DFT results

We ran RPBE on the Hf2 Sb1 Sc1 (010) surface [Cmcm, #63] and found that its ΔE_ads of undissociated H₂O at the RPBE level is -0.59 eV.
We ran r2SCAN on interstitial He in Zr5N2 [C2/c] and found that its binding energy for single-He insertion is -2.36 eV, its ΔV on adding one He atom is 4.8 Å3 and its net cell magnetic moment change ΔM for one added He atom is 0.00 μ_B.